First-principles data

r²SCAN with independent particles and G0W0's gap predicts that Ca2Mg2GeSi [#99] (remark: on G0W0's gap) has a limiting solar efficiency of a film 500 nm thick of 18.1 % and an absorption coefficient at 1064 nm of 4.46 per μm.